Computed values

| formula | space group | system | functional | remark | result |
|---|---|---|---|---|---|
| C2SiGe3 | Imm2 | - | GGA-PBEsol | - | volume 15 Å3/atom |
| MgNiSc | I4mm | - | r²SCAN | without LO-TO splitting | ω_max(Γ) 282 cm⁻¹ |
| Cl₆NbV | I4/mmm | - | GGA-PBEsol | not the ground state | volume 27 Å3/atom |
| Br₂ClHK₄ | P2/m | (001) biaxial strain, ε_∥ = +2.25%, ε_⊥ = 0 | HSE | - | calculated E_g 4.6 eV |